First-principles data

crystal, space group, case, expt., method, result
Cr3NiB6, "Amm2, No. 38", -, -, r2SCAN, largest atomic moment 1.90 μB; magnetisation 0.32 T; size of the spin polarisation at Fermi level 7 %
NiCuAl2, "Fm-3m, No. 225", -, -, PBE, density 5.79 g/cm³; energy above competing phases 27 meV/atom; cohesive energy 4.22 eV/atom; states at Fermi level 0.23 per eV per atom
RbLa2CuS6, C2/m, "gap: HSE06, wavelength: 589, thickness: 500", -, r2SCAN+rVV10, calculated Kane energy of the transition across the least direct gap 0.05 eV
NbVF6, "P1, No. 1", -, -, r2SCAN+U, magnetic moment 0.5 μB per atom
ReCl4, P21212, -, -, HSE06, calculated band gap 2.2 eV
Hf6Rh3Au4Sn7, "C2, No. 5", -, -, r2SCAN, volume 23 Å³ per atom
NaF, R3m, -, NaF (Fm-3m): band gap 11.5 eV (approximate), HSE06, calculated band gap 8.2 eV
SnSb2Te4, "R-3m, No. 166", -, -, evGW0 from PBE, least direct gap by evGW0 0.42 eV
La2GeBr2, "P-3m1, No. 164", -, -, r2SCAN+rVV10, formation energy -1.7 eV per atom
Ag2VO4, "Cmcm, No. 63", -, -, r2SCAN, density 5.76 g/cm³; cohesive energy 4.45 eV/atom; states at Fermi level 0.259 per eV per atom
KBS2, "R-3c, No. 167", -, -, HSE06, calculated band gap 3.8 eV
AgMn2GaSe4, "Pmn2_1, No. 31", -, -, r2SCAN+rVV10, magnetic moment 0.0 μB per atom
La2MnO4, "I4/mmm, No. 139", -, -, r2SCAN, formation energy -3.1 eV per atom
Y5Mo2O12, "C2/m, No. 12", -, -, r2SCAN, formation energy -3.3 eV per atom
LaCu5Ge3, "Cmcm, No. 63", -, -, r2SCAN, density 7.74 g/cm³; energy above competing phases 45 meV/atom; cohesive energy 4.18 eV/atom; states at Fermi level 0.39 per eV per atom
BaFeON, "Cmce, No. 64", -, -, r2SCAN, formation energy -1.4 eV per atom
La2TcO5, "C2/c, No. 15", -, -, r2SCAN, formation energy -2.9 eV per atom
CaSn2Cl6, Amm2, -, -, r2SCAN+rVV10, density 3.68 g/cm³; energy above competing phases 19 meV/atom; cohesive energy 3.62 eV/atom
BaBeSi2Te6, "P1, No. 1", -, -, r2SCAN+rVV10, formation energy -0.6 eV per atom
In2SnBr6, "R3, No. 146", -, -, r2SCAN+rVV10, volume 32 Å³ per atom
Lu3Ru9Si2B4, P6/mmm, -, -, r2SCAN, volume 14 Å³ per atom
Li2MgS2, "P-3m1, No. 164", -, -, r2SCAN, formation energy -1.6 eV per atom
Li4LuAs2, "R-3m, No. 166", -, -, r2SCAN+rVV10, bulk modulus 54 GPa
TlCaI3, "Cmcm, No. 63", -, -, PBE, magnetic moment 0.0 μB per atom